compound & symmetry & case & theory & remark & result \\
\hline
a parallel bilayer of InSe in AbbA BccB stacking & - & under a vertical pressure of 0.5 GPa, sites lettered from the bottom, anions in capitals & rev-vdW-DF2 & not checked against measurements & VBM energy with the top-side vacuum level set to zero -5.812 eV; vacuum-aligned CBM (top-side vacuum reference) -4.895 eV \\
Bi2 Rh1 & P2₁/c & r2SCAN structure, axes b < a < c & LAK + Boltzmann transport with a constant relaxation time & the same calculation in r2SCAN missed its lab check on Hall coefficients for a constant mean free path; so anisotropic that a polycrystal's value can lie far from the mean & directional mean of the ordinary Hall coefficient for ω_cτ ≪ 1 at 295 K (R_H < 0 for electrons) -1.43 ×10⁻¹⁰ m³/C \\
clean (0001) surface of ruthenium & - & C atom (in C12H13Ru; bonded to H, 2 C and Ru; C-C 1.42 to 1.46 Å, C-Ru 2.39 Å; one of 6 alike) of reacted (benzene)(1,3-cyclohexadiene)ruthenium (split into C12H13Ru (on Ru) and H (on Ru)), coverage 0.99 per nm² & r2SCAN+rVV10 & other products may be lower & C–H bond length 1.09 Å; height relative to the topmost heavy atom of the surface before adsorption 2.8 Å \\
SiO₂/Si(001) stack & - & O atom (bonded to 2 Si at 1.57 to 1.80 Å with an angle of 144°; 3.6 Å from the defect's centre; 3.1 Å into the amorphous SiO2 from the interface) at an O dangling bond (backed by one Si) (charge -1; 4.0 Å into the amorphous SiO2 from the interface) in a stack & r2SCAN ΔSCF on HSE06 geometries & atoms' shifts narrowly missed their lab check; one small model of the interface & O 1s BE shift vs. the same atom without the defect -2.46 eV \\
clean (101̄0) surface of AlN & - & surface Al atom (bonded to 3 N, and to F of the adsorbate; level with the adsorbate-free surface's top heavy atom; Al-N 1.82 to 2.05 Å, Al-adsorbate F 1.76 Å) beside intact adsorbed WF6, coverage 1.08 per nm² & PBEsol ΔSCF on r2SCAN+rVV10 geometries & its lab check passed, but had no case like this; partly dissociated, with a bond stretched by over 18%; its calibration, in a metal, may not carry over; at best metastable, as a reacted form is lower & E_B(Al 2p3/2) (adsorbate-free surface E_vac = 0, calibrated to one experimental line) 79.07 eV \\
(100) face of bare copper & - & ordered monolayer of the phosphonic acid C8H19O3P (R-PO(OH)2 → RPO3* + H2, R = octyl), 3.94 molecules per nm², 1 per cell & rev-vdW-DF2 & - & number of gauche torsions along the tails, N_g 0 per cell; mean count of surface attachment bonds 4 per molecule; mean bonding distance between oxygen in the molecule and copper in the surface 1.96 Å \\
CuInP₂S₆ single layer adopting the CuInP₂S₆-type lattice & - & at +1% biaxial strain, relaxed from a polar start, dipole pointing up & HSE06 on r2SCAN+rVV10 geometries & not checked against measurements & theoretical band-gap energy 2.73 eV \\
diamond (carbon) & - & silicon-vacancy pair (Si_C–V_C), in the lowest form on its migration path & DFT (r2SCAN) & this method missed its lab check & relaxation volume for q = -2, E_F at the VBM 3.1 Å³; defect relaxation volume in charge state -2 at E_F = E_CBM 1.5 Å³ \\
O vacancy in amorphous Ga–Zn–O with a cation ratio Ga:Zn of 1:5 & - & - & hybrid DFT (HSE06) & a learned potential made the glass; probably too shallow; leaves out levels buried in the valence band & std. dev. over sites of the occupied defect KS level, charge 0 0.37 eV \\
Zn and Zr co-doped wurtzite AlN (16.7% and 16.7% of cation sites, respectively) & - & stress-free, one quasi-random Al32Zn8Zr8N48 cell & DFT-PBEsol & not checked against measurements & cell parameter a 3.225 Å; lattice parameter c 5.055 Å \\
the bcc Mo(110) / 4 atomic planes of hcp Ti(0001) / bcc W(110) junction & - & listed from the bottom up, matched at 15:14:15 surface cells, strained by up to 1.2%, close-packed rows parallel & DFT (r2SCAN) & an idealized interface & plane-to-plane distance from the topmost titanium layer to the first tungsten layer above it 2.30 Å; shortest titanium–tungsten distance between the titanium and the tungsten on top of it 2.68 Å \\
anatase TiO2 with 1 Ga for Ti and 1 interstitial H in 8 formula units & - & lowest arrangement found, stress-free, space group P1, the ideal anatase cell's axes a ≤ b & DFT (LDA) & not checked against measurements & lattice parameter along the a axis 3.725 Å; unit-cell dimension b 3.735 Å; c 9.551 Å; formula unit volume V_fu 33.22 Å³; maximum lattice angle deviation from 90° 0.4 ° \\
a-InGaO (In:Ga = 3:1) & - & O atom (bonded to 4 In; 3.97 Å from the defect) at interstitial H (charge -1; as H on metal; nearest metals Ga at 1.5 Å, In at 2.3 Å, In at 2.5 Å, In at 3.3 Å and Ga at 3.4 Å) & DFT (r2SCAN) & such values missed their lab check; a learned potential made the glass; usually not the lowest form at this charge; includes a lasting rearrangement of the glass & ¹⁷O NMR quadrupolar coupling parameter C_Q -1.54 MHz; EFG tensor asymmetry 0.79 \\
one manganese adatom on free-standing graphene bearing a Stone-Wales defect & - & where it lands & r2SCAN+rVV10 & - & Bader partial charge of manganese 0.64 e; Hirshfeld atomic spin moment, Mn 5.31 μB; total spin magnetic moment 5 μB; d_min(Mn–C) 2.17 Å \\
the aqueous cleavage of the In-P bond of In(OH)2(H2O)-PH2 (a cluster model of InP) by water (helped by NH3) & - & 3 further explicit waters, etchant at 1 mol/L, hydrolysis & r2SCAN-D4/SMD//B3LYP-D4 & this method missed its lab check; the change with temperature is unreliable; the metal has fewer neighbors than in many solids, so may react far more easily than its film; the metal may hold too few waters; ωB97M-V's barriers on metals are below measured ones & log10 of the Eyring rate constant per bond (s⁻¹) at 80 °C and 1 M etchant -0.2 \\
clean (110) surface of NiAl & - & O atom (bonded to H and C, and to Al of the surface) of intact adsorbed EtOH, coverage 1.08 per nm² & r2SCAN on r2SCAN+rVV10 geometries & - & O Bader charge (ground state) -1.32 e; final-state partial charge on O from Bader analysis, including the charge of the core hole -0.91 e; extra electrons in the adsorbate's Bader volumes with the core hole relative to the ground state (overestimate of charge transfer) 0.42 \\